DFT results

insertion reaction MoF5 + SiCl2 → Mo(SiCl2F)F4 in the gas phase by collision theory for hard spheres 5 Å across (remark: not checked against measurements; no saddle was found, and the real rate may be far lower; may be far slower at low pressure) => base-10 logarithm of an upper limit to the limiting high-pressure rate constant k∞ in cm³ molecule⁻¹ s⁻¹ at 100 °C -9.6, base-10 logarithm of an upper limit to the limiting high-pressure rate constant k∞ in cm³ molecule⁻¹ s⁻¹ at 200 °C -9.5, base-10 logarithm of an upper limit to the limiting high-pressure rate constant k∞ in cm³ molecule⁻¹ s⁻¹ at 300 °C -9.5, base-10 logarithm of an upper limit to the limiting high-pressure rate constant k∞ in cm³ molecule⁻¹ s⁻¹ at 400 °C -9.4
gas-phase protolysis Ni(acac)2 + N2H4 → Ni(NH2NH)(acac) + Hacac, Hacac: acetylacetone (enol), acac: acetylacetonate by collision-limit rate theory on r2SCAN-D4//ωB97X-D3(BJ) (ωB97X-V for some structures) (remark: the same calculation in ωB97M-V missed its lab check on rates; no saddle was found, and the real rate may be far lower; a ground state's spin is unsure; needs a change of spin, so may be far slower) => log10 of the upper-bound rate coefficient in cm³/(molecule·s) at the high-pressure limit (HPL) for the triplet route at 100 °C -15.7, log10 of the upper-bound rate coefficient in cm³/(molecule·s) at the high-pressure limit (HPL) for the triplet route at 200 °C -14.3, log10 of the upper-bound rate coefficient in cm³/(molecule·s) at the high-pressure limit (HPL) for the triplet route at 300 °C -13.4, log10 of the upper-bound rate coefficient in cm³/(molecule·s) at the high-pressure limit (HPL) for the triplet route at 400 °C -12.7
gas-phase oxidative addition Rh(C2H4)Cp + SiH2Cl2 → Rh(SiH2Cl)(C2H4)CpCl by collision theory for hard spheres 5 Å across (remark: not checked against measurements; no saddle was found, and the real rate may be far lower; may be far slower at low pressure) => base-10 logarithm of an upper limit to the limiting high-pressure rate constant k∞ in cm³ molecule⁻¹ s⁻¹ at 100 °C -9.6, base-10 logarithm of an upper limit to the limiting high-pressure rate constant k∞ in cm³ molecule⁻¹ s⁻¹ at 200 °C -9.5, base-10 logarithm of an upper limit to the limiting high-pressure rate constant k∞ in cm³ molecule⁻¹ s⁻¹ at 300 °C -9.5, base-10 logarithm of an upper limit to the limiting high-pressure rate constant k∞ in cm³ molecule⁻¹ s⁻¹ at 400 °C -9.4
gas-phase oxidative addition of SiH4 to RhH(CO)3 to form RhH2(SiH3)(CO)3 by collision-limit rate theory on PBE0-D3(BJ)//ωB97X-D3(BJ) (remark: the same calculation in ωB97M-V missed its lab check on rates; no saddle was found, and the real rate may be far lower; may be far slower at low pressure) => base-10 logarithm of an upper limit to the limiting high-pressure rate constant k∞ in cm³ molecule⁻¹ s⁻¹ at 100 °C -9.4, base-10 logarithm of an upper limit to the limiting high-pressure rate constant k∞ in cm³ molecule⁻¹ s⁻¹ at 200 °C -9.3, base-10 logarithm of an upper limit to the limiting high-pressure rate constant k∞ in cm³ molecule⁻¹ s⁻¹ at 300 °C -9.3, base-10 logarithm of an upper limit to the limiting high-pressure rate constant k∞ in cm³ molecule⁻¹ s⁻¹ at 400 °C -9.5
formation of [IrH(acac)I] from [Ir(acac)] and HI by gas-phase oxidative addition, acac: acetylacetonate by collision theory for hard spheres 5 Å across (remark: not checked against measurements; no saddle was found, and the real rate may be far lower; may be far slower at low pressure) => base-10 logarithm of an upper limit to the limiting high-pressure rate constant k∞ in cm³ molecule⁻¹ s⁻¹ at 100 °C -9.6, base-10 logarithm of an upper limit to the limiting high-pressure rate constant k∞ in cm³ molecule⁻¹ s⁻¹ at 200 °C -9.6, base-10 logarithm of an upper limit to the limiting high-pressure rate constant k∞ in cm³ molecule⁻¹ s⁻¹ at 300 °C -9.5, base-10 logarithm of an upper limit to the limiting high-pressure rate constant k∞ in cm³ molecule⁻¹ s⁻¹ at 400 °C -9.5
ligand-exchange pathway from TiBr4 + Al(CH3)2Cl to TiBr3Cl + Al(CH3)2Br in the gas phase by collision-limit rate theory on CCSD(T)//ωB97X-D3(BJ) (remark: not checked against measurements; no saddle was found, and the real rate may be far lower) => base-10 logarithm of an upper limit to the limiting high-pressure rate constant k∞ in cm³ molecule⁻¹ s⁻¹ at 100 °C -9.8, base-10 logarithm of an upper limit to the limiting high-pressure rate constant k∞ in cm³ molecule⁻¹ s⁻¹ at 200 °C -9.7, base-10 logarithm of an upper limit to the limiting high-pressure rate constant k∞ in cm³ molecule⁻¹ s⁻¹ at 300 °C -9.7, base-10 logarithm of an upper limit to the limiting high-pressure rate constant k∞ in cm³ molecule⁻¹ s⁻¹ at 400 °C -9.6
protonolysis reaction Al(CH3)2Cl + (CH3)2NNH2 → Al(CH3N(CH3)NH)(CH3)2 + HCl in the gas phase by collision-limit rate theory on PW6B95-D3(BJ)//ωB97X-D3(BJ) (remark: the same calculation in ωB97M-V missed its lab check on rates; no saddle was found, and the real rate may be far lower; the pair may be trapped as a complex) => base-10 logarithm of an upper limit to the limiting high-pressure rate constant k∞ in cm³ molecule⁻¹ s⁻¹ at 100 °C -20.4, base-10 logarithm of an upper limit to the limiting high-pressure rate constant k∞ in cm³ molecule⁻¹ s⁻¹ at 200 °C -18.4, base-10 logarithm of an upper limit to the limiting high-pressure rate constant k∞ in cm³ molecule⁻¹ s⁻¹ at 300 °C -17.0, base-10 logarithm of an upper limit to the limiting high-pressure rate constant k∞ in cm³ molecule⁻¹ s⁻¹ at 400 °C -16.1
protonolysis reaction WOF4(g) + HCOOH(g) → WO(HCOO)F3(g) + HF(g) by collision-limit rate theory on PW6B95-D3(BJ)//ωB97X-D3(BJ) (remark: the same calculation in ωB97M-V missed its lab check on rates; no saddle was found, and the real rate may be far lower) => base-10 logarithm of an upper limit to the limiting high-pressure rate constant k∞ in cm³ molecule⁻¹ s⁻¹ at 100 °C -12.9, base-10 logarithm of an upper limit to the limiting high-pressure rate constant k∞ in cm³ molecule⁻¹ s⁻¹ at 200 °C -12.3, base-10 logarithm of an upper limit to the limiting high-pressure rate constant k∞ in cm³ molecule⁻¹ s⁻¹ at 300 °C -11.9, base-10 logarithm of an upper limit to the limiting high-pressure rate constant k∞ in cm³ molecule⁻¹ s⁻¹ at 400 °C -11.6